First-principles data

formula  system  method  remark  C_Q(⁶⁷Zn) [MHz]  quadrupolar asymmetry parameter ηQ
low-density amorphous InGaZnO4 (5.53 g/cm³)  Zn atom (neighbours O at 1.93, 1.94 and 2.07 Å; H at 1.76 Å; nearest metal In at 2.84 Å; 1.76 Å from the defect) at interstitial H (charge -1; as H on metal; nearest metals Zn at 1.8 Å, In at 1.9 Å, Zn at 2.5 Å, Ga at 2.8 Å and In at 3.1 Å)  r²SCAN  such values missed their lab check; a learned potential made the glass; usually not the lowest form at this charge  -31.1  0.50